At the r2SCAN+rVV10 level, a Si2BP(1 1 1) slab in I-42d (remark: may be polar) shows an E_surf of 2.03 J/m2.
According to r²SCAN, a WMo2(1 1 1) slab in Fmmm has an E_surf of 3.40 J/m2.
According to r2SCAN+rVV10, a ZnIn2SnP4(2 1 1) slab in I-42m has an E_surf of 0.96 J/m2.
According to r²SCAN, a Sr2La2MgTi3O12(1 1 -2) slab in P1 has an E_surf of 1.26 J/m2.
At the r²SCAN level, a W2Mo3Si3(1 3 0) slab in Ibam shows an E_surf of 2.71 J/m2.
According to r²SCAN, the (101) surface of BaZnSb2 in Pnma has an E_surf of 0.46 J/m2.
According to r²SCAN, a double perovskite NaLa2TaO6(0 1 0) slab has an E_surf of 1.06 J/m2.
At the r2SCAN+U level, a K2MoF5(1 0 0) slab in C2/c shows an E_surf of 0.26 J/m2.
At the r²SCAN level, a Mo3Al2Si4(1 3 1) slab in C2 shows an E_surf of 2.17 J/m2.
According to r²SCAN, an YAlTeO6(10-11) slab in P-31c (remark: may be polar) has an E_surf of 1.59 J/m2.
At the r²SCAN level, a Sc4MgZn5(0 0 1) slab in P4/mmm shows an E_surf of 1.17 J/m2.
At the r²SCAN level, the (011) surface of RaTi2O5 in Pnma shows an E_surf of 0.78 J/m2.
According to r²SCAN, a Zn2SiO4 phase II(1 1 1) slab has an E_surf of 1.35 J/m2.
According to PBEsol, a TaV3(3 3 1) slab in Fm-3m has an E_surf of 2.84 J/m2.
According to r²SCAN, a CrAs(20-21) slab in P63/mmc has an E_surf of 1.47 J/m2.
According to r2SCAN+rVV10, the (101) surface of Ga4GeBi2Te in I-42m has an E_surf of 0.61 J/m2.
According to r²SCAN, a Na7Tl(1 1 1) slab in Fm-3m (a different cut) has an E_surf of 0.27 J/m2.
According to r2SCAN+rVV10, the (001) surface of Hf3SnO8 in P1 has an E_surf of 1.73 J/m2.
At the r2SCAN+rVV10 level, a Mo2TeS3(01-11) slab in P3m1 (remark: may be polar) shows an E_surf of 1.14 J/m2.
According to r²SCAN, a Zn2Ge2AsP3(0 0 1) slab in C2 has an E_surf of 0.86 J/m2.
At the r2SCAN+D4 level, a Ge3Te4(01-15) slab in R-3m shows an E_surf of 0.30 J/m2.
According to r²SCAN, a La2PtO4(0 0 1) slab in I4/mmm has an E_surf of 1.69 J/m2.
At the r²SCAN level, a L21 Ru2FeSi(3 3 1) slab shows an E_surf of 2.77 J/m2.
At the r²SCAN level, a CdZn2O3(1 0 1) slab in Cc shows an E_surf of 1.03 J/m2.